First-principles data

When a neutral arsenic-on-copper antisite defect (As_Cu) in CuCaAs (I41md, No. 109) (30-atom cell, from the pure elements) is calculated with r2SCAN, the defect formation energy is 0.45 eV.
We ran PBEsol on a neutral bismuth vacancy (V_Bi) in Bi3Mg4 (I-43d, No. 220) (28-atom cell) and found that its near-Fermi-level density of states (DOS, window half-width ≈ 0.4 eV) is 0.323 states/eV per atom.
We ran PET-MAD-S 1.6 (machine-learned potential) on chlorine incorporated on the sulfur sublattice (Cl_S) (site 2 of 4) in a sheet of ZrHf4S8Te2 (1 in 24) and found that its substitutional energy is -0.64 eV.
We ran r2SCAN+rVV10 on a neutral titanium-on-tantalum antisite defect (Ti_Ta) in Al4Co2TaTi (P4mm, No. 99) (32-atom cell, from the pure elements) and found that its defect formation energy is -0.48 eV.
We ran r2SCAN on AlGa4Pd (I4/mcm, No. 140) (remark: doubtful) and found that its near-Fermi-level density of states (DOS, window half-width ≈ 0.4 eV) is 0.235 states/eV per atom.
We ran HSE06 on CoSrSi (P4/nmm, No. 129) and found that its calculated band gap Eg is 0.00 eV.
When RhLaCa2 (Cmcm, No. 63) is calculated with PBEsol, the formation energy per atom is -0.36 eV per atom.
We ran r2SCAN on TiS (P63/mmc) and found that its unit-cell parameter a is 3.268 Å and its cell parameter along the c axis is 6.415 Å. Experimentally, TiS (P63/mmc) has a = 3.299, c = 6.38 Å (NiAs type).